## Ti3Sn [Pm-3m]
SevenNet-l3i5 (machine-learned potential) results
lowest optical phonon at the zone centre (negative if imaginary): 99.84 cm⁻¹

## C11b Hf$_2$Cu
r2SCAN results
lowest optical phonon at the zone centre (negative if imaginary): 126.7 cm⁻¹

## ZnAl [R$\bar{3}$m], +1% biaxial strain in the (0001) plane
PET-OMAD-S (machine-learned potential) results
lowest optical phonon at the zone centre (negative if imaginary): 154.0 cm⁻¹

## SnTiSSe3 [P3m1]
PET-MAD-S 1.6+D3(BJ) (machine-learned potential) results
lowest optical phonon at the zone centre (negative if imaginary): 29.14 cm⁻¹

## CuZn$_2$O$_3$ [P6$_3$mc]
MACE-MPA-0 (machine-learned potential) results
lowest optical phonon at the zone centre (negative if imaginary): 35.39 cm⁻¹

## LiBiCr$_4$O$_8$ [I$\bar{4}$m2]
SevenNet-l3i5 (machine-learned potential) results
remark: doubtful
lowest optical phonon at the zone centre (negative if imaginary): 115.1 cm⁻¹

## GeSc$_2$S$_2$Te$_2$ [I$\bar{4}$m2]
PET-OMat-S (machine-learned potential) results
lowest optical phonon at the zone centre (negative if imaginary): -167.1 cm⁻¹

## ordered Si$_{0.125}$Ge$_{0.875}$ [Pmm2]
MACE-MPA-0 (machine-learned potential) results
lowest optical phonon at the zone centre (negative if imaginary): 80.53 cm⁻¹